When interstitial N in 3C-SiC in F-43m (3C polytype, charge +2, spin 1/2, about C2v symmetry, nucleus: Si with 4 C at 1.84 to 1.89 Å, 2.65 Å from the atom with the most spin, mean of 2 alike) is calculated with PBEsol on HSE06 geometries (remark: the isotropic part lacks core polarization), the isotropic ²⁹Si hyperfine parameter A_iso is -49.5 MHz and the axial component b of the ²⁹Si hyperfine tensor (A∥ = a + 2b) is -13.4 MHz.
We ran PBEsol on HSE06 geometries on P on N's site in beta-Si3N4 in P63/m (charge +1, spin 1/2, on the N site with 3 Si at a mean 1.73 Å, about C3h symmetry, nucleus: Si with 3 N at 1.70 to 1.71 Å and 1 P at 2.12 Å, 2.12 Å from the atom with the most spin, mean of 3 alike) (remark: this charge is never the stable one; the isotropic part lacks core polarization) and found that its isotropic ²⁹Si hyperfine parameter A_iso is 14.8 MHz and its axial component b of the ²⁹Si hyperfine tensor (A∥ = a + 2b) is 0.75 MHz.
We ran DD-PBE0 on HSE06 geometries on interstitial Pt in diamond cubic Si in Fd-3m (charge +1, spin 1/2, about C2h symmetry, nucleus: Si with 4 Si at 2.36 to 2.37 Å, 5.96 Å from the atom with the most spin, mean of 4 alike) (remark: probably depends on the cell's size; the isotropic part lacks core polarization) and found that its isotropic ²⁹Si hyperfine parameter A_iso is -2.03 MHz and its axial component b of the ²⁹Si hyperfine tensor (A∥ = a + 2b) is -1.93 MHz.
We ran DD-PBE0 on HSE06 geometries on C on O's site next to C on O's site in alpha-quartz SiO2 in P3221 (charge -1, spin 1/2, about C1 symmetry, nucleus: Si with 3 O at 1.62 to 1.64 Å and 1 C at 1.80 Å, 1.8 Å from the atom with the most spin) (remark: the isotropic part lacks core polarization) and found that its isotropic ²⁹Si hyperfine parameter A_iso is 18.9 MHz and its axial component b of the ²⁹Si hyperfine tensor (A∥ = a + 2b) is -2.31 MHz.